| Compound | Symmetry | Method | Hill shear modulus [GPa] | Modulus of elasticity (Hill average) [GPa] | Elastic stiffness constant C11 [GPa] | Elastic stiffness constant C12 [GPa] | Elastic stiffness constant C13 [GPa] | Elastic stiffness constant C33 [GPa] |
|---|---|---|---|---|---|---|---|---|
| La2S2HF | P-6m2 | SevenNet-l3i5 (machine-learned potential) | 36.45 | 94.70 | 158.1 | 86.80 | 39.42 | 98.77 |